Simulation summary

When unstrained CaAl2O4 (P21/c) is measured, the refractive index is 1.643 (at 589 nm). When CaAl2O4 (calcium monoaluminate) in P2_1/m, #11 (-2.4% uniaxial strain parallel to [100]) is calculated with DFT (r2SCAN), the lowest Γ-point phonon frequency excluding acoustic modes (imaginary reported as negative) is 165.2 cm^-1, the average high-frequency dielectric constant is 3.074 and the polarization-averaged long-wavelength refractive index is 1.753.
When NbTaV in Imma, #74 (shear strain of +1.5% between the [100] and [001] directions) is calculated with DFT (r2SCAN), the lowest Γ-point phonon frequency excluding acoustic modes (imaginary reported as negative) is 97.15 cm^-1.
We ran DFT (r2SCAN) on Zr2Ag3 in I4/mmm, #139 and found that its lowest Γ-point phonon frequency excluding acoustic modes (imaginary reported as negative) is 83.97 cm^-1.
We ran DFT (PBEsol) on D03 Mn3Ga in Fm-3m (remark: not the ground state) and found that its lowest Γ-point phonon frequency excluding acoustic modes (imaginary reported as negative) is 198.8 cm^-1.